Computed values

first transition state in the aqueous cleavage of the Si-H bond of SiH-H on an edge of a ten-atom cage cut from silicon and capped with H, as on a (100) face (a cluster model of silicon) by OH⁻ with N(CH3)4⁺, 3 further explicit waters, etchant at 1 mol/L, its parts already together, associative path; at this point: Si-O forms by B3LYP-D4/C-PCM → distance between the central Si and the leaving H 1.531 Å, imaginary frequency magnitude 92 cm-1, incipient Si–O bond length 2.366 Å, attack angle relative to the bond to the leaving group 173 deg
second transition state in the aqueous oxidation of the Si-H bond of SiF3-H by ClO⁻, 3 further explicit waters, etchant at 1 mol/L, multistep oxidation; at this point: Si-O forms by B3LYP-D4/C-PCM → distance between the central Si and the leaving H 1.480 Å, imaginary frequency magnitude 53 cm-1, incipient Si–O bond length 2.813 Å, attack angle relative to the bond to the leaving group 73 deg
the reactant complex of the gas-phase oxidative addition NbCp(CO)3 + SiH2Cl2 → NbH(SiHCl2)Cp(CO)3, singlet by ωB97X-D3(BJ) → d(Si–H) for the bond broken by the reaction 1.47 Å, Mayer bond order (MBO) of the Si–H bond cleaved during the reaction 0.95, d(Nb–Si) for the bond formed by the reaction 3.90 Å, Mayer bond order of the new Nb–Si bond made by the reaction 0.00, d(Nb–H) for the bond formed by the reaction 4.11 Å, Mayer bond order of the new Nb–H bond made by the reaction 0.00
gas-phase reaction SiHCl3 + CH3SH → SiCl3SCH3 + H2 by ωB97X-D3(BJ) → length of the first reactant's silicon–hydrogen bond undergoing reaction 1.47 Å, Si-H Mayer BO (reacting bond, reactant 1) 0.94, Hirshfeld charge of Si in the first reactant 0.35 e, r(H-S) for the reacting bond of reactant 2 1.34 Å, second-reactant Mayer bond order for the H–S bond that undergoes reaction 0.98
the gas-phase ligand exchange SiH(OCH3)3 + SiH4 → SiH2(OCH3)2 + SiH3OCH3 by ωB97X-D3(BJ) → Si-H distance (new bond, first product) 1.48 Å, Si-H Mayer BO (bond formed, product 1) 0.95, Hirshfeld charge of Si in the first product 0.44 e, Si-O distance (new bond, second product) 1.65 Å, Si–O Mayer bond order in the second product (new bond) 1.13, Hirshfeld charge on Si in the second product 0.38 e
intermediate in the aqueous cleavage of the Si-H bond of Si(OH)-H on an edge of a ten-atom cage cut from silicon and capped with H, as on a (100) face (a cluster model of silicon) by HF with H3O⁺, 3 further explicit waters, etchant at 1 mol/L, its parts already together, associative path; at this point: adduct by B3LYP-D4/C-PCM → distance between the central Si and the leaving H 1.476 Å, internuclear separation R(Si–F) of the new bond 1.761 Å, new bond–leaving group bond angle 94 deg
the transition state in the aqueous cleavage of the Si-H bond of Si(CH3)3-H (a cluster model of hydrogen-rich SiC or SiCO) by HF2⁻, 3 further explicit waters, etchant at 1 mol/L, direct path with no adduct; at this point: Si-F forms, Si-H breaks and H transfer by B3LYP-D4/C-PCM → distance between the central Si and the leaving H 1.860 Å, imaginary frequency magnitude 314 cm-1, incipient Si–F bond length 1.805 Å, attack angle relative to the bond to the leaving group 178 deg
transition state of the gas-phase ligand exchange SiH2(CH2CH3)(N(CH3)2) + Zn(C2H5)2 → SiH(CH2CH3)2(N(CH3)2) + ZnH(C2H5), singlet-state reaction by ωB97X-D3(BJ) → Si-H distance (breaking bond) 1.58 Å, bond order (Mayer) of the Si–H bond undergoing cleavage 0.69, Zn-C distance (breaking bond) 2.16 Å, bond order (Mayer) of the Zn–C bond undergoing cleavage 0.47, d(Si–C) of the forming bond 2.27 Å, Si–C Mayer bond order (forming bond) 0.58
intermediate in the aqueous cleavage of the Si-H bond of Si(SiH3)3-H (a cluster model of silicon) by F⁻, 6 further explicit waters, etchant at 1 mol/L, associative path; at this point: adduct by B3LYP-D4/C-PCM → distance between the central Si and the leaving H 1.487 Å, internuclear separation R(Si–F) of the new bond 1.902 Å, new bond–leaving group bond angle 87 deg